Simulation summary

According to DFT (r2SCAN), P segregated to the Σ3 (112)[1-10] coherent twin STGB in body-centred cubic W (taking the place of tungsten atoms, 2.71 solute atoms per square nanometre) has a minimum P-W internuclear distance of 2.54 Å, a net Bader charge of the P solute atom of -0.98 e and a Δδ_n (normal expansion, relative to clean GB) of -0.10 Å.